First-principles data

We ran r²SCAN on Pt₂Ca₂Sr₃ (C2/c) and found that its EFG V_zz (Ca) is -3.14 ×10²¹ V/m², its EFG asymmetry (Ca) is 0.41, its unsigned quadrupole coupling constant (QCC) of Ca is 3.10 MHz and its Ca NQR frequency ν_NQR (highest line) is 0.653 MHz.